InSbO₄ (I4₁/amd) (with the lattice vectors of InPO₄) was studied in PBEsol (remark: doubtful: two programs disagree under PBEsol), where its theoretical smallest valence-to-conduction band gap at the same k-point equals 1.869 eV.
Within HSE06, Na₂LiRhH₆ (P3̄m1) ((0001) biaxial strain, ε = -0.8%) is found to have a theoretical smallest valence-to-conduction band gap at the same k-point of 4.197 eV, a strain energy of 0.306 meV/atom and a ⟨σ∥⟩ (tension positive) of -0.505 GPa.
Within HSE06, B1 PbSe (+3.6% [001]/[110] shear strain) is found to have a theoretical smallest valence-to-conduction band gap at the same k-point of 0.761 eV, a strain energy of 2.260 meV/atom and a tangential stress of 0.685 GPa. When unstrained PbSe (rocksalt, Fm-3m) is measured, the smallest direct gap is 0.29 eV (300 K, direct).
Within HSE06, Cs2ThBr5I (I4mm) (+1.6% uniaxial strain along [100], other dimensions held) is found to have a theoretical smallest valence-to-conduction band gap at the same k-point of 4.867 eV, a strain energy of 0.368 meV/atom and a tension-positive uniaxial stress of 0.166 GPa.
Within r²SCAN0, alpha-rhombohedral B (+2.25% axial strain along [112̄0] at fixed cross-section) is found to have a theoretical smallest valence-to-conduction band gap at the same k-point of 3.467 eV. Measurements on B (amorphous) find a smallest direct gap of 1.38 eV (film, from spectral dependence of imaginary permittivity, optical constants).
dehydroxylated pyrophyllite (Al2Si4O11) (P-1) was studied in DD-PBE0, where its theoretical smallest valence-to-conduction band gap at the same k-point equals 8.673 eV.
Within HSEsol, Ga₄Al₃As₃Sb₄ (R3m) is found to have a theoretical smallest valence-to-conduction band gap at the same k-point of 0.275 eV.
Within HSE06, wurtzite CdSe (P6₃mc) (+2% biaxial strain parallel to (101̄0), zero out-of-plane strain) is found to have a theoretical smallest valence-to-conduction band gap at the same k-point of 1.380 eV, a strain energy of 7.741 meV/atom and a ⟨σ∥⟩ (tension positive) of 2.066 GPa. Measurements on unstrained CdSe (P63mc) find a band gap of 1.8 eV (295 K).
Within WC, RbIrSe₂ (P3̄m1) is found to have a theoretical smallest valence-to-conduction band gap at the same k-point of 1.040 eV.
Within TASK, BaSiO3 (R-3m) (-1.2% biaxial strain in the (11-20) plane) is found to have a theoretical smallest valence-to-conduction band gap at the same k-point of 5.961 eV.
Cs₂HfF₆ (Fm3̄m) was studied in DD-r²SCANH, where its theoretical smallest valence-to-conduction band gap at the same k-point equals 12.95 eV.
Within PBE0, MgO is found to have a theoretical smallest valence-to-conduction band gap at the same k-point of 7.245 eV. Measurements on MgO (Fm-3m) find a band gap of 7.7 eV (approximate).